Simulation summary

[PBEsol (partly with r2SCAN force constants) + T-matrix and Boltzmann transport] β-SiC, Au-on-Si substitution, charge q = 0, 2S = 3, n_def = 1×10²⁰ cm⁻³ (remark: the same calculation in r2SCAN missed its lab check; leaves out scattering by the defect's spin or reorientation; from a small supercell, whose images affect the defect strongly): lattice thermal conductivity at 300 K (with only the defect's mass change) = 162 W/(m K), lattice thermal conductivity at 300 K (with only the defect's force-constant change) = 292 W/(m K)
[r2SCAN ΔSCF on r2SCAN+rVV10 geometries] (2×1)-reconstructed Si(100) surface with one Si–NH2 and one Si–H per dimer, all Si–NH2 on the same side of the row, Al atom (bonded to 2 C and Cl, and to N of the surface) of intact adsorbed AlMe2Cl, surface coverage 0.85 nm⁻² (remark: its lab check passed, but had no case like this; its calibration, in a metal, may not carry over): core-level Al 2p3/2 binding energy (from the vacuum level of the adsorbate-free surface, calibrated to one measured line) = 77.35 eV
[RPBE//r2SCAN+rVV10] initially adsorbate-free monoclinic HfO2(-111) after uptake of 3.1 HF per nm², removal of one surface atom as H2O(g), periodic surface cell, 1.31 nm² in area (remark: not checked against measurements; a rebuilt layer, which a real surface needn't reach; an upper bound): removal energy (at the easiest site found, with any ligands taken from the surface) = 0.83 eV
[HSE06 on r2SCAN geometries] InGaZnO4 in a low-density amorphous state at 4.75 g/cm³, O atom (bonded to 1 In, 1 Ga and 1 Zn; 3.30 Å from the defect) at an O vacancy holding one H (charge -1; as H on metal; the missing O was bonded to 3 In; nearest metals In at 2.0 Å, In at 2.2 Å, In at 2.3 Å, Ga at 3.2 Å and Zn at 3.6 Å) (remark: such values missed their lab check; a learned potential made the glass; it may ionize in a larger cell; metals trap two of the electrons, and in HSE06 such forms are almost never as stable as charge +1): quadrupole coupling C_Q of ¹⁷O = 4.08 MHz
[r2SCAN-D4//ωB97X-D3(BJ)] gas-phase ion-pair formation e⁻ + Al(OMe) → Al⁺ + OCH3⁻ + e⁻ (remark: not checked against measurements): thermochemical threshold energy at 0 K = 9.58 eV
[PBEsol ΔSCF on r2SCAN+rVV10 geometries] (101) face of alpha-cristobalite SiO2 carrying 4.9 hydroxyls per square nanometre as single silanols, N atom (in H3N2Ru; bonded to H, N and Ru; accepting an H bond from O) of the adsorbed product of the step O-Ru(C5H5)* + N2H4 → O-Ru(NHNH2)* + CpH (earlier: RuCp2 binds at O-H and loses Cp as CpH), surface coverage 0.61 nm⁻² (remark: not checked against measurements; the product may have lower forms): core-level N 1s binding-energy shift (relative to N bonded to 2 H and N in gaseous N2H4) = -0.54 eV
[r2SCAN on r2SCAN+rVV10 geometries] amorphous-phase HfSiO4, reaction Hf-O + NH3 → Hf-NH2 + H-O of one molecule with one Hf-O bond, one site chosen for a low-lying TS, d(Hf–O) = 1.93 Å, ∠Hf–O–Hf = 144°, 6 O on the attacked Hf, 2 Hf on the leaving O (remark: the same calculation in r2SCAN+rVV10 missed its lab check on reaction energies; a learned potential made the glass; other bonds change too; the search is unsure in glasses with a metal; the attacked bond doesn't fully break): reaction energy (from the free gas and the empty glass, negative if favourable) = -0.64 eV
[transition-state theory on RPBE//r2SCAN+rVV10] GaAs (001) (beta2(2x4) reconstruction, otherwise clean), reaction PH2* → PH* + H* (decomposition of an adsorbed fragment; the group's H moves to a surface As atom that is three or more bonds from its site, and its P atom bonds to a surface Ga atom that is two bonds from its site) at a threefold atom at the trench's edge and the dimer atom that it bears (Ga-PH2 and As-H), slab model with a 2.55 nm² lateral cell (remark: r2SCAN+rVV10 missed its lab check on barriers): log10 of the rate constant of crossing the barrier in s⁻¹ (400 °C) = 4.0, log10 of the rate constant of crossing the barrier in s⁻¹ (550 °C) = 5.4, log10 of the rate constant of crossing the barrier in s⁻¹ (700 °C) = 6.4
[r2SCAN meta-GGA] Ga2O3 with an amorphous structure, Ga atom (bonded to 5 O; 3.81 Å from the defect) at interstitial H (charge -1; as H on metal; nearest metals Ga at 1.5 Å, Ga at 2.9 Å, Ga at 2.9 Å, Ga at 3.0 Å and Ga at 3.3 Å) (remark: not checked against measurements; a learned potential made the glass; usually not the lowest form at this charge; without the cell's charged background, about 0.2 eV higher per unit of positive charge; with the core hole its sign may differ): initial-state Ga 1s binding-energy shift (relative to its element's mean in the defect-free film) = -0.06 eV, initial-state Ga 1s binding-energy shift (relative to the same atom without the defect) = -0.08 eV
[LAK on r2SCAN geometries] amorphous mixed oxide of indium, gallium and zinc in the atomic proportions 2:1:1, In atom (bonded to 6 O at 2.10 to 2.23 Å), pristine, quenched model 4 (remark: such values missed their lab check, which had only other elements; a learned potential made the glass; the sign means little, as η is near 1): quadrupole coupling C_Q of ¹¹⁵In = -102 MHz
[r2SCAN+rVV10] clean Si0.25Ge0.75(001)-2×1, gain peak (mostly the antisymmetric Si-H stretch of SiH3 bonded to Si) in the infrared difference spectrum (after less before, reacting groups only, field normal to the surface, 20 cm-1 line width) of the step Si2H6(g) → Si2H5* + H* (at the two atoms of one dimer (bare Si and bare Si)), computational cell 2.5 nm² in area (remark: the product may have lower forms): harmonic wavenumber = 2219 cm-1
[B3LYP-D4/C-PCM] aqueous cleavage of the B-N bond of B(OH)2-NHB(NH2)2 (a cluster model of boron nitride) by HF with H3O⁺, 3 additional explicit water molecules, 1 M preassociated etchant, associative pathway (remark: this method missed its lab check): Gibbs energy rise at 25 °C (between the two points that set ωB97M-V's barrier) = 47.6 kJ/mol
[transition-state theory on r2SCAN+rVV10 (no better than guessing on published processes)] bare W(110) versus amorphous SiO2 with 4.1 OH per nm², initial uptake of tetrakis(ethylmethylamido)hafnium after the inhibitor (dimethylamino)trimethylsilane (100 Pa; a layer with a one-molecule gap in each cell wherever it stays), precursor at 10 Pa (remark: this method missed its lab check on sticking probabilities; first steps on ideal surfaces, not a film's selectivity; one patch of a glass that a learned potential made; the slab has a lower form; this approach missed its lab check on selectivity; uptake on SiO2 is rough): log10 of the uptake rate on W(110) over that on SiO2 (150 °C) = 7.2, log10 of the uptake rate on W(110) over that on SiO2 (250 °C) = 8.1
[PBEsol ΔSCF on HSE06 geometries] amorphous ZrO2 on amorphous Al2O3, O atom (bonded to 4 Zr at 2.12 to 2.29 Å; 4.4 Å into the amorphous ZrO2 from the interface) in a stack (remark: atoms' shifts narrowly missed their lab check; one small model of the interface): core-level O 1s binding-energy shift (relative to the mean line inside the amorphous ZrO2) = 0.27 eV, initial-state part of the O 1s shift (relative to the mean line inside the amorphous ZrO2) = 0.25 eV, final-state (screening) part of the O 1s shift (relative to the mean line inside the amorphous ZrO2) = 0.02 eV
[transition-state theory on r2SCAN+rVV10 with PBEsol's prefactor] a single W adatom at an A step (with a square microfacet) of Pt(111) (remark: this method missed its lab check on barriers; the adatom is metastable, as it's lower once it enters or rearranges the surface; the program warned about an electronic state; the slab's magnetism may be an artefact; the prefactor is assumed, and may be tenfold off): rate per path of hopping along the step's foot (25 °C) = 4.3e-07 s⁻¹, rate per path of hopping along the step's foot (100 °C) = 0.0028 s⁻¹, rate per path of hopping along the step's foot (250 °C) = 62 s⁻¹, rate per path of hopping along the step's foot (400 °C) = 16000 s⁻¹
[PBEsol on rescaled r2SCAN geometries] RuAl (Pm-3m), isolated 2.95 nm thick (110) slab, slab of 14 atomic layers, ordered F adlayer (7.9 atoms/nm²) on the top surface (remark: functionals differ widely on its moments): largest atomic magnetic moment = 0.00 μB
[transition-state theory on rev-vdW-DF2//r2SCAN+rVV10] amorphous Al2O3 with 7.2 OH/nm², reaction [C6H5S]* + MoCl5 → Cl* + [C6H5S]MoCl4 at a full inhibitor layer of benzenethiol (bound by PhSH + OH* → C6H5S* + H2O; 2.7 per nm²), less one molecule per cell,, 1.11 nm² surface unit cell, gas-phase pressure of 10 Pa (remark: not checked against measurements; an unconfirmed saddle; one patch of a glass that a learned potential made; the slab has a lower form; with estimated vibrations): log10 of the net rate per site in s⁻¹, ignoring competing reactions (250 °C) = 4.1, log10 of the net rate per site in s⁻¹, ignoring competing reactions (400 °C) = 3.5, log10 of the net rate per site in s⁻¹, ignoring competing reactions (550 °C) = 2.6
[r2SCAN+rVV10] Cd-doped monoclinic HfO2 (P21/c) with Cd on 9.38% of cation sites and charge-compensating vacancies on 4.69% of O sites, σ = 0, single SQS configuration, Hf29Cd3O61: mean Born effective charge of Cd = 2.45 e, mean Born effective charge of Hf = 5.07 e, mean Born effective charge of O = -2.53 e
[r2SCAN+rVV10] wurtzite AlN with Ca on 8.33% of the cation sites and Si on 8.33% of the cation sites, (0001) film at +1% biaxial strain, one quasi-random Al40Ca4Si4N48 cell, single domain (remark: not checked against measurements): elastic constant C11 = 339 GPa, elastic constant C12 = 120 GPa, elastic constant C13 = 109 GPa, elastic constant C33 = 309 GPa, elastic constant C44 = 109 GPa
[rev-vdW-DF2] solid Zr(C13H14)Br2 (C13H14 has SMILES CC(C)(c1ccc[cH-]1)c1ccc[cH-]1), molecular crystal in the P21/m structure, primitive cell of 2 formula units (remark: this method missed its lab check on differences between like compounds): change in zero-point energy on sublimation = -1.3 kJ/mol
[rev-vdW-DF2] CO2 adsorbed on the Mo(321) surface: shortest bond from adsorbate O to surface Mo = 2.24 Å, shortest bond from adsorbate C to surface Mo = 2.08 Å, longest O-C bond length within the adsorbate = 1.34 Å
[rev-vdW-DF2] ScBr3 + AlCl2 → AlBrCl2 + ScBr2 reaction with all species adsorbed on Al/Sc-terminated Al3Sc(111) (remark: this method missed its lab check; the barrier may be too low, as DFT didn't follow the whole path; the top lies below the separated reactants or products): activation barrier from the separately adsorbed reactants = 0.54 eV
[LAK] Ta vacancy in a stack of monoclinic HfO2(001) between TaC(001) electrodes, interface 1, electrode-side interfacial plane, coordination 5 C + 1 O, 7.5×10^13 cm^-2 (remark: one site in one model; only its sign was checked against measurements): shift of the electron barrier (positive if the effective work function rises) = 0.16 eV
[B2GP-PLYP-D3(BJ)//ωB97X-D3(BJ)] dissociation of NiHI into NiH and I in the gas phase (remark: not checked against measurements; spin-contaminated): bond dissociation energy at 0 K = 2.58 eV